{"formula": "OH-terminated α-cristobalite SiO₂(101) bearing 4.9 single Si–OH groups per square nanometer", "case": "C atom (in C6H16HfN2; bonded to 2 H, N and C; one of 2 alike) of the adsorbed product of the step O-H* + O-Hf(NEtMe)3* → (O)2Hf(NEtMe)2* + HNEtMe (earlier: Hf(NEtMe)4 binds at O-H and loses NEtMe as HNEtMe), coverage 0.61 per nm²", "xc": "PBEsol ΔSCF on r2SCAN+rVV10 geometries", "remark": "its lab check passed, but had no case like this; the product may have lower forms", "C 1s XPS binding energy referred to the vacuum level of the surface before adsorption and calibrated to a single measured peak [eV]": 291.16}
{"formula": "gaseous 4-methylamino-3-penten-2-one (Hacnac)", "case": "C atom (bonded to 3 H and C; C-C 1.51 Å), isolated molecule", "xc": "RPBE ΔSCF on r2SCAN+rVV10 geometries", "vacuum-referenced C 1s core-level binding energy calibrated against one experimental peak [eV]": 290.11, "C 1s chemical shift referenced to the carbon atom bonded to 4 H in the free CH₄ molecule [eV]": -0.73}
{"formula": "Co(0001) (clean surface)", "case": "C atom (in C5O5W; bonded to O and W; one of 3 alike) of reacted W(CO)6 (split into C5O5W (on Co) and CO (on Co)), coverage 1.19 per nm²", "xc": "PBEsol ΔSCF on r2SCAN+rVV10 geometries", "remark": "its lab check passed, but had no case like this; other products may be lower", "C 1s binding energy (referenced to the Fermi level, calibrated to one measured line) [eV]": 285.68}
{"formula": "Mo(110)-(2×1)-O (θ = 1/2, 3-fold hollow sites)", "case": "C atom (bonded to 2 H, C and I) of intact adsorbed EtI, coverage 0.89 per nm²", "xc": "RPBE ΔSCF on r2SCAN+rVV10 geometries", "remark": "its lab check passed, but had no case like this", "C 1s binding energy (referenced to the Fermi level, calibrated to one measured line) [eV]": 284.59}